Calculated properties

monoclinic intermetallic Pd2Au2AgCu2 (space group #12), (001) facet, 17.7 Å film by optB88-vdW → work function φ 5.1 eV
orthorhombic intermetallic Mn2Fe3Al3 (space group #71), (010) facet, 7.9 Å film by PBEsol (remark: doubtful) → work function φ 5.0 eV